Computed values

## Y$_{4}$Ir [I4/m]
r²SCAN results
Fermi-level DOS including spin-orbit effects: 0.82 per eV per atom
SOC-corrected cohesive energy: 4.94 eV per atom

## Ru$_{3}$IrO$_{8}$ [Immm]
r²SCAN results
reflectivity at 450 nm: 21 %
reflectivity at 550 nm: 26 %
reflectivity at 633 nm: 46 %
reflectivity at 650 nm: 47 %